Calculated properties

PdCoSb2 (P-3m1), neutral Co-on-Sb antisite, 36-atom cell, chemical potentials of the pure elements by DFT (r2SCAN) => defect formation energy 1.38 eV
Ru4VGe3 (I4/mmm), neutral vanadium-on-Ru antisite, 32-atom cell, chemical potentials of the pure elements by DFT (r2SCAN) (remark: doubtful) => defect formation energy 0.01 eV
Ca8N4Se (I-4m2), neutral interstitial Ca, 26-atom cell, chemical potentials of the pure elements by DFT-PBEsol => defect formation energy 1.13 eV
α-cristobalite germanium(IV) oxide (P41212), neutral interstitial O, 24-atom supercell, O-rich conditions by optB86b-vdW (remark: doubtful: it includes the strain energy of another functional's geometry) => defect formation energy 1.39 eV
Sn3Pd12Sc (P4/mmm), neutral Sn vacancy (site 1 of 2), 32-atom cell, chemical potentials of the pure elements by DFT (r2SCAN) => defect formation energy 3.39 eV
Bi2RuZr6 (P31m), neutral Zr-on-Bi antisite, 27-atom cell, chemical potentials of the pure elements by hybrid DFT (HSE06) (remark: doubtful: it includes the strain energy of another functional's geometry) => defect formation energy 2.27 eV
GaIn2Te3 (P-3m1), neutral Te-on-Ga antisite, 24-atom cell, chemical potentials of the pure elements by PET-MAD-S 1.6 (machine-learned potential) => defect formation energy 0.97 eV
Sn3PdSr (I4mm), neutral Sn vacancy (9-fold site), 25-atom cell, chemical potentials of the pure elements by r²SCAN+SOC (remark: doubtful: it includes the strain energy of another functional's geometry) => defect formation energy 1.20 eV
MoTaSe4, neutral Mo-on-Ta antisite in a sheet, 36-atom cell, chemical potentials of the pure elements by hybrid DFT (HSE06) (remark: doubtful: it includes the strain energy of another functional's geometry) => defect formation energy 0.53 eV
Fe7Ir (I4/mmm), neutral Fe-on-Ir antisite, 32-atom cell, Fe-rich by DFT (r2SCAN) => defect formation energy 0.01 eV
In5P3Sb2 (C2), neutral P-on-Sb antisite, 40-atom cell, chemical potentials of the pure elements by DFT-PBEsol => defect formation energy -0.19 eV
KCs3Cl4 (Cmmm), neutral Cs-on-K antisite, 32-atom cell, chemical potentials of the pure elements by DFT-PBEsol => defect formation energy -0.15 eV